First-principles data

* TaNbP2 (space group Pmm2), +1.6% uniaxial strain along [010]: GGA-PBE mean atomic volume 16.0 Å^3/atom